Simulation summary

With r²SCAN, we obtain for a (311)-oriented Ir<sub>2</sub>FeMg surface (Fm-3m) a work function φ of 3.88 eV.